First-principles data

gurimite (barium orthovanadate), +0.75% uniaxial strain along [1-100]
functional: HSE06+BSE
binding energy of the lowest Q = 0 exciton: 1.963 eV
index of refraction n at a wavelength of 589 nm accounting for electron-hole attraction: 1.998